Relaxed structures from a DFT study of these cases:
- HfCl4 adsorbed on a full inhibitor layer of pinacolborane (bound by HBpin → BC6H12O2* + ½ H2; 2.7 per nm²) on bare Cu(111)
- the reaction [C6H12BO2]* + HfCl4 → Cl* + [C6H12BO2]HfCl3* at a full inhibitor layer of pinacolborane (bound by HBpin → BC6H12O2* + ½ H2; 2.7 per nm²) on bare Cu(111)
- HfCl4 adsorbed on a full inhibitor layer of pinacolborane (bound by HBpin → BC6H12O2* + ½ H2; 2.7 per nm²), less one molecule per cell, on bare Cu(111)
- the reaction HfCl4 → HfCl3* + Cl* at a full inhibitor layer of pinacolborane (bound by HBpin → BC6H12O2* + ½ H2; 2.7 per nm²), less one molecule per cell, on bare Cu(111)

They can include metastable forms and reference structures, such as a clean host or a free molecule. Learned potentials proposed many of the starting structures, and made any amorphous part.

A slab (B4C24Cl4Cu108H48HfO8), relaxed in r2SCAN+rVV10 with the first 54 atoms held:
197
Lattice="13.0813 0 0 -6.5407 11.3288 0 0 0 30" pbc="T T F"
Cu 2.907 0 6
Cu 7.267 0 6
Cu 11.628 0 6
Cu 0.727 1.259 6
Cu 5.087 1.259 6
Cu 9.448 1.259 6
Cu -1.454 2.518 6
Cu 2.907 2.518 6
Cu 7.267 2.518 6
Cu 0.727 3.776 6
Cu 5.087 3.776 6
Cu 9.448 3.776 6
Cu -1.454 5.035 6
Cu 2.907 5.035 6
Cu 7.267 5.035 6
Cu -3.634 6.294 6
Cu 0.727 6.294 6
Cu 5.087 6.294 6
Cu -1.454 7.553 6
Cu 2.907 7.553 6
Cu 7.267 7.553 6
Cu -3.634 8.811 6
Cu 0.727 8.811 6
Cu 5.087 8.811 6
Cu -5.814 10.07 6
Cu -1.453 10.07 6
Cu 2.907 10.07 6
Cu 1.454 0 8.056
Cu 5.814 0 8.056
Cu 10.174 0 8.056
Cu -0.727 1.259 8.056
Cu 3.634 1.259 8.056
Cu 7.994 1.259 8.056
Cu 1.454 2.518 8.056
Cu 5.814 2.518 8.056
Cu 10.174 2.518 8.056
Cu -0.727 3.776 8.056
Cu 3.634 3.776 8.056
Cu 7.994 3.776 8.056
Cu -2.907 5.035 8.056
Cu 1.454 5.035 8.056
Cu 5.814 5.035 8.056
Cu -0.727 6.294 8.056
Cu 3.634 6.294 8.056
Cu 7.994 6.294 8.056
Cu -2.907 7.553 8.056
Cu 1.454 7.553 8.056
Cu 5.814 7.553 8.056
Cu -5.087 8.811 8.056
Cu -0.727 8.811 8.056
Cu 3.634 8.811 8.056
Cu -2.907 10.07 8.056
Cu 1.454 10.07 8.056
Cu 5.814 10.07 8.056
Cu 4.363 0 10.105
Cu 2.166 1.236 10.104
Cu 6.532 1.243 10.092
Cu 10.901 1.238 10.096
Cu -0.007 2.492 10.094
Cu 4.356 2.492 10.109
Cu 8.697 2.501 10.104
Cu 2.178 3.767 10.1
Cu 6.526 3.751 10.109
Cu 10.895 3.76 10.105
Cu -0.008 5.024 10.112
Cu 4.35 5.025 10.112
Cu 8.718 5.036 10.096
Cu -2.191 6.275 10.096
Cu 2.169 6.276 10.065
Cu 6.524 6.281 10.106
Cu -0.017 7.532 10.109
Cu 4.346 7.532 10.107
Cu 8.712 7.542 10.073
Cu -2.194 8.797 10.098
Cu 2.18 8.786 10.1
Cu 6.537 8.811 10.108
Cu -4.368 10.036 10.144
Cu -0.005 10.063 10.103
Cu 4.36 10.077 10.103
Cu 2.163 11.313 10.105
Cu 6.537 11.305 10.085
Cu 0.708 1.226 12.141
Cu 9.453 1.229 12.108
Cu 2.893 2.484 12.124
Cu 11.602 2.509 12.132
Cu 0.709 3.737 12.118
Cu 5.048 3.759 12.127
Cu 9.427 3.761 12.112
Cu 7.269 5.006 12.113
Cu 0.721 6.273 12.129
Cu 9.396 6.3 12.147
Cu -1.46 7.56 12.14
Cu 7.258 7.553 12.111
Cu 0.726 8.796 12.12
Cu 5.063 8.814 12.1
Cu -1.466 10.048 12.121
Cu 2.903 10.044 12.124
Cu -3.616 11.308 12.123
Cu 5.107 1.24 12.235
Cu 7.25 2.492 12.178
Cu -1.461 4.996 12.153
Cu 2.849 5.015 12.16
Cu 5.132 6.293 12.16
Cu 2.862 7.504 12.154
Cu -3.618 8.753 12.218
Cu 7.275 10.051 12.196
Cu 0.724 11.316 12.163
Cu 5.103 11.326 12.218
B 12.824 0.224 13.93
B 6.301 1.214 13.947
B 3.175 5.91 13.941
B -2.916 6.988 13.923
O -1.745 6.273 14.243
O 4.487 6.327 14.219
H 9.166 1.357 14.568
O 6.774 10.433 14.604
O 6.569 0.049 14.659
H 2.599 0.399 14.651
O -0.217 1.34 14.749
O 6.622 2.334 14.711
H 4.971 8.817 14.946
H 9.059 3.06 14.994
O 2.467 5.812 15.12
H 0.45 7.447 15.058
O -3.478 7.505 15.074
H 3.242 8.474 15.115
H -3.787 10.013 15.071
H -0.882 8.605 15.211
C 8.911 2.049 15.378
C -4.122 10.986 15.436
H 6.655 7.139 15.527
C -1.401 6.539 15.641
C 4.545 6.816 15.596
C -0.431 7.709 15.647
C 4.227 8.301 15.556
H 2.404 10.787 15.604
H 0.207 5.134 15.72
C 7.466 1.892 15.822
H 2.002 2.217 15.788
H 4.377 4.068 15.812
H 9.418 4.973 15.782
C -5.596 10.895 15.797
C 7.038 0.405 15.996
H -1.382 4.409 16.015
H 6.201 5.498 15.994
C 0.275 0.95 16.065
C 5.942 6.549 16.107
H 9.602 1.878 16.204
C -0.761 5.286 16.201
C 3.409 5.967 16.23
C -2.794 6.899 16.223
H -3.524 11.255 16.308
C 1.626 10.793 16.367
C 1.233 2.026 16.536
H 1.237 9.779 16.464
H 11.426 0.133 16.621
C 3.864 4.573 16.635
C 9.473 5.678 16.613
H 4.245 8.735 16.558
H 7.737 8.928 16.564
H 5.045 0.913 16.663
H 0.686 2.955 16.703
H -0.11 7.931 16.668
H 7.514 3.79 16.811
H -1.055 10.537 16.838
C 5.853 0.23 16.931
H 2.989 3.985 16.911
H 8.46 5.997 16.859
C 7.289 9.866 16.89
C 12.146 0.871 16.982
H 11.659 1.847 16.999
C 7.189 2.772 17.023
H -2.376 8.86 17.04
H 2.248 7.592 17.068
H 6.237 9.694 17.105
H 6.031 6.835 17.16
H 6.129 2.792 17.272
H -0.601 5.388 17.279
H 2.07 11.084 17.324
C 2.693 6.649 17.379
C -2.744 7.889 17.368
H 1.713 1.734 17.474
H 4.535 4.62 17.495
H 9.899 5.171 17.481
H 1.905 6 17.765
H -3.736 8.023 17.797
H -5.293 10.187 17.809
H 7.748 2.414 17.892
H 6.135 0.403 17.972
H 12.436 0.613 18.003
H 3.409 6.837 18.186
H -2.085 7.512 18.154
Cl 0.398 8.792 19.433
Cl 4.08 9.704 19.359
Hf 2.381 8.766 20.608
Cl 2.925 6.617 21.238
Cl 2.103 10.037 22.504

A slab (B4C24Cl4Cu108H48HfO8), relaxed in r2SCAN+rVV10 with the first 54 atoms held:
197
Lattice="13.0813 0 0 -6.5407 11.3288 0 0 0 30" pbc="T T F"
Cu 2.907 0 6
Cu 7.267 0 6
Cu 11.628 0 6
Cu 0.727 1.259 6
Cu 5.087 1.259 6
Cu 9.448 1.259 6
Cu -1.454 2.518 6
Cu 2.907 2.518 6
Cu 7.267 2.518 6
Cu 0.727 3.776 6
Cu 5.087 3.776 6
Cu 9.448 3.776 6
Cu -1.454 5.035 6
Cu 2.907 5.035 6
Cu 7.267 5.035 6
Cu -3.634 6.294 6
Cu 0.727 6.294 6
Cu 5.087 6.294 6
Cu -1.454 7.553 6
Cu 2.907 7.553 6
Cu 7.267 7.553 6
Cu -3.634 8.811 6
Cu 0.727 8.811 6
Cu 5.087 8.811 6
Cu -5.814 10.07 6
Cu -1.453 10.07 6
Cu 2.907 10.07 6
Cu 1.454 0 8.056
Cu 5.814 0 8.056
Cu 10.174 0 8.056
Cu -0.727 1.259 8.056
Cu 3.634 1.259 8.056
Cu 7.994 1.259 8.056
Cu 1.454 2.518 8.056
Cu 5.814 2.518 8.056
Cu 10.174 2.518 8.056
Cu -0.727 3.776 8.056
Cu 3.634 3.776 8.056
Cu 7.994 3.776 8.056
Cu -2.907 5.035 8.056
Cu 1.454 5.035 8.056
Cu 5.814 5.035 8.056
Cu -0.727 6.294 8.056
Cu 3.634 6.294 8.056
Cu 7.994 6.294 8.056
Cu -2.907 7.553 8.056
Cu 1.454 7.553 8.056
Cu 5.814 7.553 8.056
Cu -5.087 8.811 8.056
Cu -0.727 8.811 8.056
Cu 3.634 8.811 8.056
Cu -2.907 10.07 8.056
Cu 1.454 10.07 8.056
Cu 5.814 10.07 8.056
Cu 6.543 1.248 10.099
Cu 10.893 1.228 10.121
Cu 2.166 1.252 10.117
Cu -0.011 2.486 10.1
Cu 4.356 2.509 10.094
Cu 8.708 2.511 10.081
Cu 2.174 3.762 10.07
Cu 6.525 3.761 10.115
Cu 10.889 3.762 10.115
Cu -0.016 5.021 10.098
Cu 4.365 5.027 10.09
Cu 8.721 5.032 10.115
Cu -2.187 6.271 10.09
Cu 2.178 6.27 10.081
Cu 6.526 6.28 10.104
Cu -0.029 7.537 10.093
Cu 4.356 7.534 10.112
Cu 8.717 7.536 10.09
Cu -2.196 8.797 10.078
Cu 2.169 8.794 10.081
Cu 6.532 8.808 10.093
Cu -4.374 10.051 10.111
Cu -0.003 10.068 10.104
Cu 4.362 10.069 10.099
Cu -2.182 11.323 10.086
Cu 2.169 11.324 10.111
Cu 6.532 11.321 10.083
Cu 5.083 1.248 12.128
Cu 9.455 1.264 12.136
Cu 2.904 2.506 12.144
Cu 11.612 2.491 12.128
Cu 0.716 3.744 12.093
Cu 9.426 3.763 12.146
Cu 2.88 4.995 12.111
Cu 7.277 5.046 12.112
Cu 0.732 6.278 12.091
Cu 2.879 7.539 12.119
Cu -1.507 7.558 12.139
Cu 7.259 7.554 12.109
Cu 0.702 8.771 12.109
Cu 5.067 8.796 12.129
Cu -1.473 10.047 12.116
Cu 2.91 10.033 12.1
Cu 7.247 10.071 12.145
Cu -3.615 11.312 12.114
Cu 0.733 1.242 12.174
Cu 7.257 2.535 12.161
Cu 5.045 3.748 12.164
Cu -1.439 4.987 12.159
Cu -3.633 6.312 12.193
Cu 5.09 6.308 12.173
Cu -3.655 8.811 12.152
Cu 0.697 11.266 12.153
Cu 5.109 11.294 12.247
B 3.671 4.83 13.941
B -2.55 6.668 13.927
B 6.372 11.117 13.946
B 7.628 1.844 13.988
O 7.847 0.471 14.192
O 4.834 5.534 14.276
O -1.594 5.703 14.287
O 0.341 0.929 14.569
H -3.86 10.887 14.645
O 6.423 10.034 14.811
H 2.894 1.292 14.946
H 0.855 6.458 14.887
H -0.212 7.871 14.946
O -2.938 7.377 15.046
O 2.984 4.467 15.077
O 7.602 2.494 15.201
H 4.79 7.988 15.186
H -0.516 10.271 15.189
H 3.159 7.307 15.304
C 2.538 0.355 15.383
H 10.107 1.554 15.412
C 0.079 6.958 15.473
H 1.779 9.451 15.485
C 7.723 0.174 15.621
H 5.597 0.598 15.627
C -1.107 6.017 15.63
H 3.136 10.576 15.559
C 4.764 5.902 15.693
H 6.757 6.655 15.709
C 4.158 7.296 15.748
C 1.074 0.51 15.765
H 5.228 3.199 15.814
H 0.196 4.336 15.767
H -4.473 9.128 15.942
C 2.137 10.375 15.945
C -0.266 11.101 15.855
H 6.661 4.925 16.046
H 9.419 5.005 15.96
C 6.922 10.485 16.11
C 8.086 1.561 16.224
H -1.472 3.974 16.225
C 3.818 4.789 16.239
C 6.179 5.886 16.226
C -2.36 6.717 16.222
H 3.15 0.122 16.258
C 9.583 1.793 16.342
C -0.684 4.723 16.284
H 1.421 2.5 16.443
H 0.496 7.229 16.445
H 11.587 0.089 16.621
H 9.747 2.848 16.564
C 4.559 3.52 16.615
C 9.677 5.735 16.731
C -5.231 9.425 16.665
C 0.924 1.6 16.807
H 3.833 2.728 16.807
H 4.088 7.647 16.781
H 7.27 8.54 16.936
H -1.459 8.58 16.852
H -0.423 10.784 16.889
H -0.123 1.838 16.994
H 8.774 6.288 16.989
H 5.167 9.706 17.044
H 2.192 10.222 17.026
C 5.711 10.65 17.01
H 2.271 6.056 17.068
H 10.001 1.203 17.159
H -0.42 4.887 17.333
H 6.191 6.103 17.298
C -2.045 7.764 17.271
C 2.916 5.235 17.371
H 6.329 1.767 17.48
C 7.41 1.861 17.544
H 5.149 3.678 17.519
H 10.03 5.21 17.622
H -4.742 9.796 17.57
H 1.393 1.299 17.748
H 2.288 4.401 17.691
H -2.97 8.172 17.676
H 7.653 2.88 17.854
H 6.007 10.919 18.026
H -1.483 7.313 18.093
H 3.518 5.557 18.225
H 7.777 1.175 18.312
Cl 1.415 8.21 19.138
Cl 5.148 7.859 19.649
Cl 3.495 11.247 19.908
Hf 3.246 8.989 20.303
Cl 2.904 8.652 22.552

A slab (B4C24Cl4Cu108H48HfO8), relaxed in r2SCAN+rVV10 with the first 54 atoms held:
197
Lattice="13.0813 0 0 -6.5407 11.3288 0 0 0 30" pbc="T T F"
Cu 2.907 0 6
Cu 7.267 0 6
Cu 11.628 0 6
Cu 0.727 1.259 6
Cu 5.087 1.259 6
Cu 9.448 1.259 6
Cu -1.454 2.518 6
Cu 2.907 2.518 6
Cu 7.267 2.518 6
Cu 0.727 3.776 6
Cu 5.087 3.776 6
Cu 9.448 3.776 6
Cu -1.454 5.035 6
Cu 2.907 5.035 6
Cu 7.267 5.035 6
Cu -3.634 6.294 6
Cu 0.727 6.294 6
Cu 5.087 6.294 6
Cu -1.454 7.553 6
Cu 2.907 7.553 6
Cu 7.267 7.553 6
Cu -3.634 8.811 6
Cu 0.727 8.811 6
Cu 5.087 8.811 6
Cu -5.814 10.07 6
Cu -1.453 10.07 6
Cu 2.907 10.07 6
Cu 1.454 0 8.056
Cu 5.814 0 8.056
Cu 10.174 0 8.056
Cu -0.727 1.259 8.056
Cu 3.634 1.259 8.056
Cu 7.994 1.259 8.056
Cu 1.454 2.518 8.056
Cu 5.814 2.518 8.056
Cu 10.174 2.518 8.056
Cu -0.727 3.776 8.056
Cu 3.634 3.776 8.056
Cu 7.994 3.776 8.056
Cu -2.907 5.035 8.056
Cu 1.454 5.035 8.056
Cu 5.814 5.035 8.056
Cu -0.727 6.294 8.056
Cu 3.634 6.294 8.056
Cu 7.994 6.294 8.056
Cu -2.907 7.553 8.056
Cu 1.454 7.553 8.056
Cu 5.814 7.553 8.056
Cu -5.087 8.811 8.056
Cu -0.727 8.811 8.056
Cu 3.634 8.811 8.056
Cu -2.907 10.07 8.056
Cu 1.454 10.07 8.056
Cu 5.814 10.07 8.056
Cu 13.064 0.005 10.104
Cu 2.148 1.248 10.115
Cu 6.532 1.204 10.104
Cu 10.901 1.26 10.124
Cu -0.015 2.505 10.101
Cu 4.358 2.495 10.099
Cu 8.728 2.492 10.09
Cu 10.909 3.735 10.134
Cu 2.169 3.769 10.1
Cu 6.542 3.769 10.069
Cu -0.002 5.011 10.097
Cu 4.353 5.028 10.103
Cu 8.731 5.019 10.115
Cu -2.174 6.285 10.1
Cu 2.184 6.302 10.102
Cu 6.537 6.268 10.106
Cu 4.345 7.542 10.091
Cu 8.721 7.539 10.053
Cu -0.011 7.555 10.115
Cu -2.185 8.795 10.091
Cu 2.163 8.821 10.088
Cu 6.523 8.801 10.088
Cu -4.365 10.043 10.085
Cu 0 10.069 10.128
Cu 4.326 10.074 10.118
Cu -2.189 11.319 10.105
Cu 2.165 11.297 10.161
Cu 7.255 2.477 12.042
Cu 9.448 1.229 12.146
Cu 2.87 2.494 12.092
Cu 9.467 3.733 12.146
Cu 5.152 3.764 12.101
Cu -1.467 5.005 12.106
Cu 2.872 5.059 12.114
Cu -3.64 6.326 12.125
Cu 0.718 6.267 12.109
Cu 5.116 6.295 12.12
Cu 7.292 7.547 12.064
Cu -3.663 8.808 12.149
Cu 5.09 8.855 12.099
Cu -1.475 10.053 12.106
Cu 7.256 10.079 12.095
Cu -3.68 11.313 12.103
Cu 5.096 1.224 12.172
Cu 0.686 1.269 12.226
Cu 0.697 3.76 12.164
Cu 7.292 5.004 12.163
Cu -1.425 7.525 12.16
Cu 2.825 7.583 12.153
Cu 0.703 8.813 12.152
Cu 5.064 11.321 12.155
Cu -1.416 2.469 12.342
Cu 2.924 10 12.329
Cu 0.759 11.276 12.335
B -3.116 8.011 13.915
B 3.689 8.21 13.926
O 4.906 7.471 13.963
Cl 3.9 3.981 14.14
B -0.337 2.131 14.167
O -1.755 7.94 14.273
H -2.546 5.458 14.444
H 7.061 8.817 14.39
B 0.794 11.254 14.354
Cl 4.664 0.797 14.501
Hf 6.176 2.764 14.526
H -0.768 5.481 14.512
Cl 8.249 4.073 14.659
O -0.348 0.976 14.946
H 2.229 1.482 14.906
O 0.092 3.212 14.926
O 7.584 1.216 15.03
H 7.222 6.432 15.026
O -3.9 7.683 14.998
C -1.682 5.691 15.072
H 5.77 9.816 15.087
H 3.211 10.998 15.08
O 3.368 8.583 15.211
C 6.363 8.91 15.226
H 10.13 1.386 15.263
C 5.51 7.66 15.297
O 0.704 10.317 15.337
H 5.722 5.554 15.42
H -4.649 11.145 15.368
C -1.694 7.136 15.504
H 3.281 5.986 15.604
C 6.312 6.443 15.618
C 1.889 0.849 15.724
H 0.436 7.25 15.66
C 9.731 0.509 15.774
H -1.706 5.017 15.918
C 0.487 1.241 16.125
C 4.249 7.846 16.148
H 6.974 8.998 16.124
H 2.434 3.309 16.225
C -3.03 7.544 16.167
H -2.532 9.653 16.181
C 8.337 0.822 16.279
C 0.327 2.772 16.305
C -0.443 7.495 16.26
C 3.513 6.566 16.495
H -0.408 8.558 16.468
H 10.386 0.272 16.61
H 2.596 0.943 16.551
H 9.21 5.591 16.595
H 11.273 2.776 16.734
H 6.592 6.423 16.673
C 0.97 10.913 16.661
Cl 5.498 3.322 16.791
C 1.553 3.489 16.834
H 1.36 4.563 16.845
C -2.982 8.906 16.837
H 2.467 9.434 16.846
H 5.627 0.691 16.9
H 8.925 2.777 16.953
H 2.575 6.834 16.985
C -3.592 6.505 17.115
H -4 9.223 17.068
C -0.874 3.122 17.177
H 4.094 5.94 17.175
H -0.396 6.932 17.198
H 4.759 9.668 17.23
H 6.793 10.703 17.16
C 0.048 0.429 17.325
C 8.41 1.896 17.335
H -0.928 4.198 17.329
C 4.583 8.612 17.42
C -0.323 11.249 17.382
C 1.753 9.925 17.485
H -0.925 10.349 17.462
H 12.075 0.552 17.558
H 8.608 6.899 17.623
H 7.444 2.196 17.721
H 5.5 8.185 17.835
H -2.422 8.86 17.773
H 1.767 3.17 17.857
H -2.847 6.267 17.878
H 1.095 9.175 17.926
H 0.627 0.746 18.196
H 9.007 1.491 18.157
H -0.766 2.672 18.164
H 3.807 8.507 18.173
H 2.27 10.437 18.3
H 6.452 0.251 18.396

A slab (B4C24Cl4Cu108H48HfO8), relaxed in r2SCAN+rVV10 with the first 54 atoms held:
197
Lattice="13.0813 0 0 -6.5407 11.3288 0 0 0 30" pbc="T T F"
Cu 2.907 0 6
Cu 7.267 0 6
Cu 11.628 0 6
Cu 0.727 1.259 6
Cu 5.087 1.259 6
Cu 9.448 1.259 6
Cu -1.454 2.518 6
Cu 2.907 2.518 6
Cu 7.267 2.518 6
Cu 0.727 3.776 6
Cu 5.087 3.776 6
Cu 9.448 3.776 6
Cu -1.454 5.035 6
Cu 2.907 5.035 6
Cu 7.267 5.035 6
Cu -3.634 6.294 6
Cu 0.727 6.294 6
Cu 5.087 6.294 6
Cu -1.454 7.553 6
Cu 2.907 7.553 6
Cu 7.267 7.553 6
Cu -3.634 8.811 6
Cu 0.727 8.811 6
Cu 5.087 8.811 6
Cu -5.814 10.07 6
Cu -1.453 10.07 6
Cu 2.907 10.07 6
Cu 1.454 0 8.056
Cu 5.814 0 8.056
Cu 10.174 0 8.056
Cu -0.727 1.259 8.056
Cu 3.634 1.259 8.056
Cu 7.994 1.259 8.056
Cu 1.454 2.518 8.056
Cu 5.814 2.518 8.056
Cu 10.174 2.518 8.056
Cu -0.727 3.776 8.056
Cu 3.634 3.776 8.056
Cu 7.994 3.776 8.056
Cu -2.907 5.035 8.056
Cu 1.454 5.035 8.056
Cu 5.814 5.035 8.056
Cu -0.727 6.294 8.056
Cu 3.634 6.294 8.056
Cu 7.994 6.294 8.056
Cu -2.907 7.553 8.056
Cu 1.454 7.553 8.056
Cu 5.814 7.553 8.056
Cu -5.087 8.811 8.056
Cu -0.727 8.811 8.056
Cu 3.634 8.811 8.056
Cu -2.907 10.07 8.056
Cu 1.454 10.07 8.056
Cu 5.814 10.07 8.056
Cu 2.15 1.242 10.102
Cu 6.532 1.246 10.098
Cu 10.89 1.249 10.118
Cu -0.017 2.506 10.093
Cu 4.367 2.499 10.121
Cu 8.706 2.503 10.097
Cu 2.167 3.766 10.114
Cu 6.526 3.762 10.113
Cu 10.892 3.763 10.078
Cu -0.008 5.014 10.092
Cu 4.359 5.034 10.136
Cu 8.681 5.025 10.101
Cu -2.187 6.277 10.091
Cu 2.179 6.274 10.092
Cu 0.01 7.538 10.08
Cu 4.359 7.515 10.086
Cu 8.709 7.546 10.079
Cu -2.164 8.804 10.092
Cu 2.202 8.774 10.12
Cu 6.557 8.801 10.091
Cu -4.367 10.061 10.083
Cu 0.015 10.063 10.095
Cu 4.352 10.066 10.083
Cu -2.176 11.314 10.1
Cu 2.16 11.319 10.112
Cu 6.517 11.327 10.133
Cu 6.503 6.292 10.181
Cu 5.11 8.782 12.041
Cu 2.933 0.018 12.11
Cu 9.418 1.249 12.133
Cu 2.893 2.502 12.117
Cu 7.281 2.48 12.139
Cu 5.035 3.715 12.139
Cu 9.442 3.749 12.106
Cu -1.458 5.021 12.124
Cu 9.438 6.24 12.082
Cu 0.707 6.277 12.122
Cu -1.419 7.532 12.098
Cu -3.574 8.834 12.06
Cu 0.739 8.769 12.119
Cu 2.869 10.043 12.101
Cu -5.811 10.092 12.122
Cu 5.1 1.202 12.193
Cu 0.72 1.295 12.169
Cu 11.596 2.538 12.165
Cu 0.688 3.778 12.161
Cu 2.855 5.009 12.15
Cu 7.288 5.013 12.174
Cu 2.918 7.499 12.205
Cu 7.294 7.576 12.224
Cu -1.419 10.058 12.152
Cu 0.705 11.306 12.228
Cu 5.037 11.324 12.17
Cu 5.006 6.356 12.443
B 8.392 7.302 13.878
B 6.569 0.438 14.105
B -0.928 2.579 14.086
Cl 5.904 4.674 14.052
B 3.736 6.73 14.118
O -3.34 7.513 14.148
Cl -5.084 10.356 14.343
Cl 4.673 10.593 14.429
H 9.38 4.902 14.549
O 0.06 1.727 14.558
O 6.552 1.728 14.626
H 1.604 7.955 14.578
Hf 6.214 8.633 14.579
O 2.972 5.891 14.904
H 2.221 2.779 15.043
O 4.257 7.767 15.012
H 2.269 9.522 15.03
O -1.502 3.289 15.124
H -1.652 5.688 15.134
O 7.745 6.995 15.099
O -0.142 10.835 15.121
H 1.1 4.111 15.247
H -0.962 7.322 15.217
H 4.087 0.949 15.351
H 4.314 2.701 15.368
C 1.992 8.543 15.413
H 8.022 4.496 15.59
C 8.987 4.99 15.566
C -3.05 7.305 15.575
C 1.478 3.203 15.718
C -1.697 6.643 15.658
H -2.323 9.3 15.676
C 4.534 1.779 15.906
C 0.391 2.168 15.916
H 8.607 0.649 16.014
C 6.042 1.642 15.997
C 8.835 6.429 16.005
C 3.184 7.874 16.079
H 1.181 8.679 16.127
H 11.05 0.863 16.22
H 9.68 4.468 16.223
H 0.821 6.216 16.206
C 2.959 6.382 16.289
C -2.988 8.656 16.254
H -3.96 9.133 16.343
C 6.517 0.231 16.393
C -0.966 2.751 16.378
H 1.863 0.698 16.465
H 6.209 3.707 16.557
H 1.975 3.45 16.655
H 5.061 5.988 16.687
H -1.439 6.489 16.706
H 0.203 0.191 16.778
C 7.982 0.226 16.802
C 0.88 1.039 16.787
H 7.7 2.784 16.794
C 11.138 1.709 16.896
H 4.076 1.833 16.896
C 6.615 2.743 16.861
H 3.975 4.612 16.91
C 1.616 6.15 16.944
H 10.158 2.178 16.995
H -0.339 4.715 17.007
Cl 6.532 9.037 16.952
H 1.765 10.537 16.989
C 4.077 5.688 17.05
H 3.87 9.645 17.101
H -1.919 10.876 17.205
H -2.568 8.536 17.254
C 3.577 8.621 17.327
C -0.842 3.849 17.41
H 1.578 5.185 17.434
C 8.459 6.499 17.463
C -0.863 10.894 17.459
H 7.529 5.955 17.635
H -0.526 9.866 17.609
H 8.134 0.796 17.719
H 1.44 6.91 17.708
H 0.969 1.401 17.817
H -1.828 4.152 17.768
H 8.346 7.512 17.831
H 11.443 1.342 17.879
H 6.335 2.568 17.904
H 4.375 8.145 17.881
H 9.248 5.998 18.03
H 2.687 8.663 17.96
H 4.012 5.905 18.118
H -0.278 3.481 18.272
H 5.801 0.1 18.404
